First-principles data

Task: estimate the LAK on r²SCAN geometries result for an O atom (bonded to 3 In and 1 Zn at 2.12 to 2.18 Å) in amorphous InGaZnO4 of low density (5.53 g/cm³) (defect-free, quenched sample 6) (remark: such values missed their lab check; a learned potential made the glass).
Answer: quadrupole coupling C_Q of ¹⁷O 2.38 MHz